We ran vdW-DF2 on atomic H adsorbed on TiN(111), with a full layer of O in the places of the next N, and H on one O in three (1.08/nm² coverage) (remark: not checked against measurements; an idealized termination; at best metastable, as a reacted form is lower in r2SCAN+rVV10) and found that its energy of adsorption, negative when adsorption is favorable is -1.79 eV and its binding energy relative to ½ H2 (negative = more stable than ½ H2) is 0.66 eV.
We ran harmonic transition-state theory on optB88-vdW//rev-vdW-DF2 on the reaction Ta(N(CH3)2)2(NH)* + H* → Ta(N(CH3)2)(NH)* + HN(CH3)2* on N-terminated ε-TaN(10-11) (remark: the same calculation in rev-vdW-DF2 missed its lab check on barriers; the saddle is only one stage's, and another may be higher; DFT didn't follow the whole path) and found that its log10 of the forward rate constant in site⁻¹ s⁻¹ at 200 °C and unit coverages is -13.5, its log10 of the forward rate constant in site⁻¹ s⁻¹ at 300 °C and unit coverages is -8.7, its log10 of the forward rate constant in site⁻¹ s⁻¹ at 400 °C and unit coverages is -5.3 and its log10 of the backward rate constant in site⁻¹ s⁻¹ at 300 °C and unit coverages is 3.3.
When CCCC* dissociation into CCC* and C* on the Si-terminated TaSi2(10-12) surface is calculated with harmonic transition-state theory on optB88-vdW//rev-vdW-DF2 (remark: the same calculation in rev-vdW-DF2 missed its lab check on barriers; the surface itself rearranges; a lower minimum than the products' lies just after the saddle), the log10 of the backward rate constant in site⁻¹ s⁻¹ at 300 °C and unit coverages is 2.5.
When gaseous ZnCl2 (10 Pa in 100 Pa of N2) is calculated with unimolecular rate theory on CCSD(T)//PBE0-D3(BJ) (remark: the same calculation in ωB97M-V missed its lab check on main-group rates), the common logarithm of the upper bound to the total one-step unimolecular thermal decomposition rate in s⁻¹ at 100 °C is -48.4, the common logarithm of the upper bound to the total one-step unimolecular thermal decomposition rate in s⁻¹ at 200 °C is -35.9, the common logarithm of the upper bound to the total one-step unimolecular thermal decomposition rate in s⁻¹ at 300 °C is -27.8 and the common logarithm of the upper bound to the total one-step unimolecular thermal decomposition rate in s⁻¹ at 400 °C is -22.1.
We ran RPBE ΔSCF on r2SCAN+rVV10 geometries on a Ga atom (in C2H6Ga; bonded to 2 C, and to 2 Si and 2 Ti of the surface) of reacted GaMe3 (split into C2H6Ga (on Si and Ti) and CH3 (on Si and Ti)) on bare TiSi2 (001) substrate (C54 phase) (adsorption density 0.64 nm⁻²) (remark: its lab check passed, but had no case like this; the thin slab distorts; the surface is metastable, as it has a lower form; its calibration, in a metal, may not carry over; other products may be lower) and found that its Ga 2p3/2 binding energy (referenced to the Fermi level, calibrated to one measured line) is 1116.65 eV.
We ran RPBE on r2SCAN geometries on an additional copper atom in the amorphous W2N matrix (starting positions at the largest voids, after relaxation, mean over sites) (remark: the same calculation in r2SCAN missed its lab check; a learned potential made the glass; other atoms move most in some hops; the glass settled further at some sites; a lower path may be missing; single hops understate the barrier to diffusion) and found that its min Em (single hop) is 0.91 eV and its insertion energy at the transition state of the easiest hop, with respect to bulk Cu is 1.89 eV.
We ran optB88-vdW//rev-vdW-DF2 on CHCHC* → CHC* + CH* on Mo(110) (remark: not checked against measurements) and found that its ΔE_rxn (species adsorbed separately) is -0.91 eV.
When a substrate-free Hf0.5Zr0.5O2 film with a thickness of 8 cation layers, cut parallel to the (110) plane of the polar Pca21 crystal (polar along c, Hf and Zr ordered in alternate layers, after adsorption of 1 NH3 on each face of the 37 Å² cell) is calculated with r2SCAN on r2SCAN+rVV10 geometries (remark: not checked against measurements), the surface energy γ (mean of both faces, relative to the crystal and free NH3 at 0 K) is 1.07 J/m2, the formation energy relative to monoclinic P21/c bulk and gas-phase NH3 at 0 K is 364.0 meV per cation, the E_rel of the parent crystal (reference: bulk monoclinic P21/c) is 55.3 meV per cation and the energy of adsorption on the initially bare film, per NH3 (negative when energetically favoured) is -1.488 eV.
We ran PBEsol on the palladium adatom on a (10-11)-oriented, Pd-terminated surface of Fe2P-structure Pd2Si (lowest-energy termination, no surface reconstruction) (remark: the same calculation in r2SCAN missed its lab check on pure metals' adatoms; the crystal distorts easily, so it may depend on the cell; the path runs obliquely to this direction) and found that its hopping barrier along [010] is 1.14 eV and its migration energy Em for motion across [010] is 1.14 eV.
When an O atom (bonded to 2 In, 1 Ga and 1 Zn at 1.84 to 2.21 Å) in amorphous In-Ga-Zn oxide (In:Ga:Zn = 5:1:3) (defect-free, quenched sample 1) is calculated with r2SCAN with semicore states (remark: such values missed their lab check; a learned potential made the glass), the C_Q (e²qQ/h) of ¹⁷O is -2.44 MHz.
When the initially bare rutile SnO2(110) surface at HCl coverage of 1.6 nm⁻² (periodic surface cell, 1.29 nm² in area) is calculated with RPBE//r2SCAN+rVV10 (remark: sensitive to the slab's thickness), the ΔV_vac relative to the unmodified surface, referenced to the bulk-like potential in the slab interior is 0.03 eV.
When the reaction TiCl3* → TiCl2* + Cl* (further dissociation; following TiCl4 → TiCl3* + Cl*; the grafted Ti is bonded to three Ir of the surface) on clean Ir(111) (slab model with a 1.02 nm² lateral cell) is calculated with r2SCAN+rVV10, the zero-point energy correction to the activation energy is -0.01 eV and the ΔE_ZPE of the reaction is -0.01 eV.